Computed values

formula	symmetry	system	functional	result
Hf$_{3}$Pt$_{2}$	P-3m1	-	GGA-PBEsol	density of states within about 0.2 eV of the Fermi energy 0.942 states/eV per atom; arithmetic mean of the Voigt and Reuss shear moduli 24.43 GPa; modulus of elasticity (Hill average) 69.37 GPa; second-order elastic constant C$_{11}$ 203.1 GPa; second-order elastic constant C$_{12}$ 157.3 GPa; second-order elastic constant C$_{13}$ 118.5 GPa
Ta$_{2}$Nb$_{2}$GeSi	P4mm	-	SCAN	density of states within about 0.2 eV of the Fermi energy 0.481 states/eV per atom
ScTiAuGa	P4mm	-	OFR2	density of states within about 0.2 eV of the Fermi energy 0.872 states/eV per atom; mean Fermi speed 2.948 10⁵ m/s
La$_{3}$Zn$_{2}$Sn	P4/mmm	-	HSE	density of states within about 0.2 eV of the Fermi energy 0.696 states/eV per atom
MnP-type PtGe	Pnma	-1.5% biaxial strain in the (001) plane	r²SCAN	density of states within about 0.2 eV of the Fermi energy 0.254 states/eV per atom; strain-induced change in total energy 5.728 meV per atom; mean in-plane stress σ$_{∥}$ (positive = tensile) -3.697 GPa
TaAgZn$_{2}$	P4mm	on the lattice of TaCuZn2	r²SCAN+SOC	density of states within about 0.2 eV of the Fermi energy 0.283 states/eV per atom; mean Fermi speed 7.652 10⁵ m/s
Ti$_{2}$N	P-3m1	+3.6% shear strain between [11-20] and [1-100]	LDA	density of states within about 0.2 eV of the Fermi energy 1.031 states/eV per atom; mean Fermi speed 2.209 10⁵ m/s; strain-induced change in total energy 7.374 meV per atom; shear stress σ$_{s}$ 5.764 GPa
ScVN$_{2}$	R-3m	on the lattice of ScTiN2	LDA	density of states within about 0.2 eV of the Fermi energy 0.509 states/eV per atom; mean Fermi speed 3.165 10⁵ m/s
Ba$_{2}$IrNiO$_{6}$	Fm-3m	+3% biaxial strain in the (001) plane, other dimensions held	LDA	density of states within about 0.2 eV of the Fermi energy 0.674 states/eV per atom; spin polarization near the Fermi level 21.19 %; maximum local spin moment 1.527 μ_B
NaLiHgF6	P312	-	HSE	density of states within about 0.2 eV of the Fermi energy 0.994 states/eV per atom
Sr$_{3}$ZnO	Pm-3m	-	LDA (VWN)	density of states within about 0.2 eV of the Fermi energy 0.957 states/eV per atom
MgIr$_{3}$	Imm2	-1.5% biaxial strain in the (001) plane	WC	density of states within about 0.2 eV of the Fermi energy 0.463 states/eV per atom; mean Fermi speed 5.629 10⁵ m/s